First-principles data

Calculations on the reaction Al(dmae)3* → Al vacancy + Al(dmae)3(g) (dmae = 2-dimethylaminoethoxide) at a top Al atom (originally bonded to 3 F and 3 O) on α-Al2O3(0001) slab with a fluorinated surface holding 10.2 F per nm² (reconstructed surface, 1.37 nm² cell) with r2SCAN+rVV10 (remark: not checked against measurements; the surface has many rebuilt forms, and lower ones may exist) yield a desorption energy of the etch product of 7.52 eV. With r2SCAN ΔSCF on HSE06 geometries, we obtain for a Hf atom (bonded to 6 O at 2.04 to 2.37 Å; 2.1 Å from the defect's centre; 1.5 Å into the monoclinic HfO2 from the interface) at an O vacancy (charge -2; 3.4 Å into the monoclinic HfO2 from the interface) in a stack of amorphous SiO2 with a monoclinic HfO2(001) overlayer (remark: atoms' shifts narrowly missed their lab check; one small model of the interface; the frozen core made Hf's shifts 21% too large in test molecules) a core-level Hf 4f binding-energy shift (relative to the same atom without the defect) of -1.96 eV. Calculations on migration of the C interstitial in orthorhombic MoN (Pnma, no. 62) (at the energy minimum C displaces one N atom and sits on its lattice site) with r2SCAN meta-GGA (remark: not checked against measurements; a lower path may have been missed; reaching this path from the most stable site may cost more) yield a migration barrier for diffusion in three dimensions (without zero-point energy) of 3.71 eV and a migration barrier for diffusion in three dimensions (with zero-point energy) of 3.69 eV. With CCSD(T)//ωB97X-D3(BJ), we obtain for the gas-phase dissociative electron attachment e⁻ + InMe2(NC4H8) → InMe(NC4H8)⁻ + CH3 (ligand: pyrrolidino) (remark: not checked against measurements) a thermochemical threshold energy at 0 K of 1.04 eV. Calculations on an N atom (in C2H7NSi; bonded to 2 C and Si; accepting an H bond from O) of the adsorbed product of the step O-H* + O-SiH(NMe2)2* → (O)2SiH(NMe2)* + HNMe2 (earlier: SiH(NMe2)3 binds at O-H and loses NMe2 as HNMe2) on amorphous InGaZnO4 bearing 6.9 OH groups per square nanometer (at a coverage of 0.86/nm²) with PBEsol ΔSCF on r2SCAN+rVV10 geometries (remark: its lab check passed, but had no case like this; one small patch, and a learned potential made the glass; the surface is metastable, as it has a lower form; the product may have lower forms) yield a core-level N 1s binding energy (from the vacuum level of the adsorbate-free surface, calibrated to one measured line) of 403.20 eV. With r2SCAN meta-GGA, we obtain for an O atom (neighbours Ga at 1.79 Å (which has 4 O), In at 2.00 Å (4 O); 2.5 Å from the defect) at an O vacancy (charge +2; the missing O was bonded to 4 Ga; nearest metals Ga at 2.2 Å, Ga at 2.3 Å, Ga at 3.1 Å, Ga at 3.1 Å and Ga at 3.1 Å) in amorphous In-Ga-O with In:Ga = 1:5 (remark: such values missed their lab check; a learned potential made the glass; includes a lasting rearrangement of the glass) a quadrupole coupling C_Q of ¹⁷O of -6.26 MHz and a field-gradient asymmetry η of 0.70. With HSE06 + transition-state theory with r2SCAN prefactors, we obtain for interstitial H in amorphous In-Ga-Sn-Zn oxide (In:Ga:Sn:Zn = 2:1:1:2) (mean over samples) (remark: a learned potential made the glass; the activation energy is too high, to judge by measurements on In-Ga-Zn oxides) a log10 of the defect's diffusivity in cm²/s (charge +1, at 100 °C) of -18.6, a log10 of the defect's diffusivity in cm²/s (charge +1, at 200 °C) of -14.9, a log10 of the defect's diffusivity in cm²/s (charge +1, at 300 °C) of -12.5 and a log10 of the defect's diffusivity in cm²/s (charge +1, at 400 °C) of -10.8. With RPBE on rescaled r2SCAN geometries, we obtain for O trapped at a vacancy of Ni in NiSi (Pnma) (O next to 3 Si) (remark: not checked against measurements) a binding energy of interstitial O to the vacancy (positive if they attract, without zero-point energy) of 2.00 eV and a binding energy of interstitial O to the vacancy (positive if they attract, with zero-point energy from r2SCAN) of 2.00 eV. With RPBE//rev-vdW-DF2, we obtain for CO-precovered (3.0 nm⁻²), Si-terminated Mo3Si(110) with adsorbed SiH3SiHSiH3 (slab cell with a surface area of 1.35 nm²) (remark: the same calculation in rev-vdW-DF2 missed its lab check on clean surfaces; an adsorbate has partly split) a formation energy (against SiH4(g) and H2(g)) of -1.04 eV and a change in adsorption energy from the clean surface (positive if weaker) of 0.05 eV. With GGA-PBEsol, we obtain for the band of the skeletal bend at N bonded to two C and two Ru (mixed with the antisymmetric Ru-N stretch of N bonded to two C and two Ru; skeletal bend at Ru bonded to N and 9 Ru; the lower in wavenumber of 2 such; one mode per cell) at the reacting site before the step SiMe3* → SiMe2* + Me* (earlier: SiMe3(NMe2) dissociates at its bond to NMe2) on pristine Ru(0001) (1.0 nm² per periodic cell) (remark: not checked against measurements) an infrared intensity (per cell, field normal to the surface) of 0.0 km/mol. Calculations on vacancy-mediated migration of Hf in hexagonal NbN (P-6m2, no. 187) (replacing niobium, with a niobium-site vacancy as its partner) with r2SCAN meta-GGA (remark: not checked against measurements; activation energies built on it missed their lab check) yield a migration barrier (within the (001) plane) of 3.12 eV, a upper bound on the migration barrier (in all three dimensions) of 3.33 eV and a top of the highest hop in which the guest moves (above the lowest guest-vacancy pair) of 2.67 eV. Calculations on a surface Ta atom (bonded to 10 Ta, and to F and S of the adsorbate; level with the adsorbate-free surface's top heavy atom; one of 2 alike) beside reacted SF6 (split into FS (on Ta) and 5 × F (on Ta)) on bare Ta(110) surface (at a coverage of 0.81/nm²) with r2SCAN+rVV10 (remark: other products may be lower) yield a shortest bond length Ta-Ta of 2.75 Å, a longest bond length Ta-Ta of 3.67 Å, a bond length Ta-F (to the adsorbate) of 2.21 Å and a bond length Ta-S (to the adsorbate) of 2.36 Å. Calculations on the reaction N-H* + InMe3 → N-InMe2* + CH4 (first ligand exchange) on amorphous Si3N4 with 4.3 NH2 and 4.3 NH per nm² (A_cell = 1.16 nm²) with rev-vdW-DF2//r2SCAN+rVV10 (remark: not checked against measurements; one patch of a glass that a learned potential made) yield an adsorption energy before reaction (negative if bound) of -1.09 eV and a reaction energy (from the separated reactants to the separated products, at the best site found) of -1.64 eV. With r2SCAN meta-GGA, we obtain for an O atom (bonded to 3 In and 1 Ga; 3.07 Å from the defect) at interstitial H (charge +1; as a hydroxyl; nearest metals Zn at 2.4 Å, Ga at 2.5 Å, Zn at 2.5 Å, In at 2.9 Å and In at 3.1 Å) in amorphous In-Ga-Zn-O (In:Ga:Zn = 3:2:1) (remark: not checked against measurements; a learned potential made the glass; without the cell's charged background, about 0.2 eV higher per unit of positive charge; with the core hole its sign may differ) an initial-state O 1s binding-energy shift (relative to its element's mean in the defect-free film) of 0.50 eV and an initial-state O 1s binding-energy shift (relative to the same atom without the defect) of 0.13 eV. With r2SCAN+rVV10, we obtain for one Ne atom in La2Si2O7 in non-crystalline form (most stable site in a single supercell, center 2.68 Å from the nearest unperturbed host atom, shortest guest–host distance d(Ne–O) = 2.73 Å) (remark: not checked against measurements; a learned potential made the glass) a solution energy (from the free gas, negative if bound) of -0.12 eV and a zero-point correction to the solution energy of 0.02 eV. With r2SCAN+rVV10, we obtain for a C atom (in C9H17N2Zr; bonded to 3 H and N; one of 3 alike) of the adsorbed product of the step O-H* + ZrCp(NMe2)3 → O-Zr(C5H5)(NMe2)2* + HNMe2 on hydroxylated m-HfO2(001) at a bridging OH coverage of 7.6 nm⁻² (at a coverage of 0.95/nm²) (remark: the product may have lower forms) a bond length C-H of 1.09 Å, a bond length C-N of 1.48 Å and a height above the adsorbate-free surface's top heavy atom of 2.1 Å.